Q: What does r2SCAN give for In$_3$Ga$_2$As$_2$P$_3$ (R3m, #160)?
A: The lowest optical phonon at the zone centre (negative if imaginary) is 37.31 cm⁻¹, the mean lattice thermal conductivity at 300 K is 17.73 W/(m K), the lattice thermal conductivity across the c axis at 300 K is 19.65 W/(m K) and the mean lattice thermal conductivity at 300 K with a single isotope of each element is 17.87 W/(m K).

Q: What does PBEsol give for FeCu$_4$S$_4$ (I$\bar{4}$2m, #121) (+1% uniaxial strain parallel to [001])?
A: The density of states within about 0.2 eV of the Fermi level is 0.344 states/eV per atom, the spin polarisation near the Fermi level is 87.48 %, the largest spin moment on one atom is 2.903 μB, the energy relative to the unstrained cell is 0.372 meV/atom and the uniaxial stress, positive in tension is 0.696 GPa.